DFT results

intermetallic EuNi2Cu3 (space group P6/mmm, hexagonal); r2SCAN meta-GGA; nearest neighbours (Ni–Cu): 2.46 Å; nearest neighbours (Eu–Ni): 2.88 Å
intermetallic RaAl2Sn2 (space group I4/mmm, tetragonal); r2SCAN meta-GGA; nearest neighbours (Al–Sn): 2.80 Å; nearest neighbours (Ra–Sn): 3.76 Å
strontium magnesium phosphide (SrMg5P4) (space group P-3m1, trigonal); r2SCAN meta-GGA; nearest neighbours (Mg–P): 2.55 Å; nearest neighbours (Sr–P): 3.12 Å
potassium chromium plutonium sulfide (K3CrPu2S6) (space group C2/m, monoclinic); r2SCAN meta-GGA; nearest neighbours (Cr–S): 2.53 Å; nearest neighbours (Pu–S): 2.79 Å; nearest neighbours (K–S): 3.13 Å
intermetallic ZrBe5 (space group P6/mmm, hexagonal); r2SCAN meta-GGA; nearest neighbours (Be–Be): 2.17 Å; nearest neighbours (Zr–Be): 2.64 Å
intermetallic Y2IrAgGa4 (space group Amm2, orthorhombic); r2SCAN meta-GGA; nearest neighbours (Ga–Ga): 2.54 Å; nearest neighbours (Ir–Ga): 2.63 Å; nearest neighbours (Ag–Ga): 2.67 Å; nearest neighbours (Y–Ir): 2.94 Å; nearest neighbours (Y–Ag): 2.96 Å
zinc manganese oxide (Zn2Mn9O13) (space group P-1, triclinic); r2SCAN+U; nearest neighbours (Mn–O): 1.90 Å; nearest neighbours (Zn–O): 1.98 Å
Na6CoCl8 (space group R-3m); r2SCAN+U; nearest neighbours (Co–Cl): 2.49 Å; nearest neighbours (Na–Cl): 2.78 Å
Cs2CrTe3O12 (space group R-3m, rhombohedral); r2SCAN meta-GGA; nearest neighbours (Te–O): 1.88 Å; nearest neighbours (Cr–O): 1.91 Å; nearest neighbours (Cs–O): 3.09 Å
Rb4AuI2Br (space group P2/m, monoclinic); r2SCAN+rVV10; nearest neighbours (Rb–Br): 3.45 Å; nearest neighbours (Rb–Au): 3.47 Å; nearest neighbours (Rb–I): 3.61 Å
copper cobalt palladium selenide (Cu2Co3PdSe8) (space group R3m, rhombohedral); r2SCAN meta-GGA; nearest neighbours (Co–Se): 2.36 Å; nearest neighbours (Cu–Se): 2.38 Å; nearest neighbours (Pd–Se): 2.43 Å
lanthanum arsenide (La3As2) (space group P-3m1, trigonal); r2SCAN+rVV10; nearest neighbours (La–As): 2.98 Å
intermetallic MnPd6Ag (space group P4/mmm, tetragonal); r2SCAN meta-GGA; nearest neighbours (Mn–Pd): 2.75 Å; nearest neighbours (Pd–Pd): 2.75 Å; nearest neighbours (Pd–Ag): 2.77 Å
yttrium zirconium indium nitride (Y2Zr4In3N3) (space group C2/c, monoclinic); r2SCAN meta-GGA; nearest neighbours (Zr–N): 2.25 Å; nearest neighbours (Y–N): 2.44 Å; nearest neighbours (In–In): 3.07 Å
lanthanum copper arsenide (LaCuAs2) (space group I4/mmm, tetragonal); r2SCAN meta-GGA; nearest neighbours (Cu–As): 2.49 Å; nearest neighbours (As–As): 2.84 Å; nearest neighbours (La–As): 3.10 Å
ytterbium aluminum chloride (YbAl2Cl8) (space group I41/acd, tetragonal); r2SCAN+rVV10; nearest neighbours (Al–Cl): 2.14 Å; nearest neighbours (Yb–Cl): 2.78 Å
KCrGeSe3 (space group P21/m, monoclinic); r2SCAN+rVV10; nearest neighbours (Ge–Se): 2.43 Å; nearest neighbours (Cr–Se): 2.50 Å; nearest neighbours (K–Se): 3.26 Å
chromium manganese antimonide (CrMnSb2) (space group P-3m1, trigonal); r2SCAN meta-GGA; nearest neighbours (Cr–Sb): 2.78 Å; nearest neighbours (Mn–Sb): 2.81 Å
Fe(SeO4)F (space group P-1); r2SCAN+U; nearest neighbours (Se–O): 1.64 Å; nearest neighbours (Fe–F): 1.94 Å
palladium tin antimonide (Pd3SnSb) (space group Cm, monoclinic); r2SCAN meta-GGA; nearest neighbours (Pd–Sn): 2.57 Å; nearest neighbours (Pd–Sb): 2.68 Å
lanthanum tin oxide (La3SnO) (space group C2/m, monoclinic); r2SCAN+rVV10; nearest neighbours (La–O): 2.39 Å; nearest neighbours (La–Sn): 3.40 Å
C12H12ClFN2O3 (space group P-1); r2SCAN+rVV10; nearest neighbours (H–N): 1.03 Å; nearest neighbours (C–H): 1.08 Å; nearest neighbours (C–O): 1.22 Å; nearest neighbours (N–N): 1.29 Å; nearest neighbours (C–N): 1.32 Å; nearest neighbours (C–F): 1.35 Å
Cd3ZnO4 (space group Cmmm); r2SCAN meta-GGA; nearest neighbours (Zn–O): 2.09 Å; nearest neighbours (Cd–O): 2.29 Å
intermetallic Ni5Zn4Al (space group P4/mmm, tetragonal); r2SCAN meta-GGA; nearest neighbours (Ni–Al): 2.46 Å; nearest neighbours (Ni–Zn): 2.48 Å
intermetallic La6RhIrPt2 (space group R3, rhombohedral); r2SCAN meta-GGA; nearest neighbours (La–Ir): 2.90 Å; nearest neighbours (La–Rh): 2.91 Å; nearest neighbours (La–Pt): 2.97 Å
intermetallic Ba3Pt2Ag2Zn4 (space group P-3m1, trigonal); r2SCAN meta-GGA; nearest neighbours (Pt–Zn): 2.59 Å; nearest neighbours (Ag–Zn): 2.60 Å; nearest neighbours (Ba–Zn): 3.42 Å; nearest neighbours (Ba–Pt): 3.43 Å
vanadium iron germanide (VFe4Ge) (space group C2/m, monoclinic); r2SCAN meta-GGA; nearest neighbours (Fe–Fe): 2.47 Å; nearest neighbours (V–Fe): 2.51 Å; nearest neighbours (Fe–Ge): 2.55 Å
intermetallic Ta3VMo (space group C2/m, monoclinic); r2SCAN meta-GGA; nearest neighbours (V–V): 2.63 Å; nearest neighbours (Ta–Mo): 2.69 Å
intermetallic Pd6Ag5Bi (space group Cmmm, orthorhombic); r2SCAN meta-GGA; nearest neighbours (Pd–Ag): 2.75 Å; nearest neighbours (Pd–Bi): 2.80 Å
MnPaSbO6 (space group P-31c, trigonal); r2SCAN+U; nearest neighbours (Sb–O): 2.00 Å; nearest neighbours (Pa–O): 2.20 Å; nearest neighbours (Mn–O): 2.26 Å
LiNdOSe (space group P4/nmm, tetragonal); r2SCAN meta-GGA; nearest neighbours (Nd–O): 2.34 Å; nearest neighbours (Li–Se): 2.55 Å
Ni2V4O9 (space group Cc); r2SCAN+U; nearest neighbours (V–O): 1.78 Å; nearest neighbours (Ni–O): 2.00 Å